First-principles data

| Crystal | Symmetry | Method | Im(ñ) of the film at 365 nm | Real part of the film's complex refractive index at 365 nm |
|---|---|---|---|---|
| Ba2Mn2As2O | P63/mmc | r²SCAN+rVV10 with the gap of HSE06, with independent particles | 1.67 | 2.99 |
| CrNi12Si3 | P4/mmm | r²SCAN, with independent particles | 2.65 | 1.73 |
| Ba(O2)3 | C2/c | r²SCAN with the gap of HSE06, with independent particles | 0.00 | 1.28 |
| CuRh2Te4 | Fd-3m | r²SCAN, with independent particles | 2.36 | 1.86 |
| La2Zn3Ge6 | Cmcm | r²SCAN, with independent particles | 3.68 | 2.82 |
| TmSc2Bi | P4/mmm | r²SCAN, with independent particles | 2.35 | 2.86 |
| scandium aluminate perovskite | Pnma | r²SCAN with the gap of HSE06, with independent particles | 0.00 | 2.01 |
| GaAlN2 | P3m1 | r²SCAN with the gap of HSE06, with independent particles | 0.00 | 2.24 |
| Hf2FeSi2 | C2/m | r²SCAN, with independent particles | 2.14 | 2.85 |
| KMg5Ga3 | Cmcm | r²SCAN, with independent particles | 3.06 | 1.30 |
| AgNbS2 | P63mc | r²SCAN+rVV10 with the gap of HSE06, with independent particles | 1.23 | 3.31 |
| YWB4 | Pbam | r²SCAN+rVV10 with the gap of HSE06, with independent particles | 2.50 | 3.00 |